Simulation summary

Compound  Symmetry  Theory  Bulk elastic modulus [GPa]
tetragonal Ti3Rh2Pt  P4/mmm, no. 123  PET-MAD-S 1.6 (machine-learned potential)  165
monoclinic RhTeS2  C2/m, no. 12  N12  96